DFT results

[r2SCAN meta-GGA] MgNi2Sn2 (Pmmn): width of the energy range where the principal components of Re ε differ in sign = 0.00 eV, avg. Im ε_inter for λ from 800 to 2500 nm = 24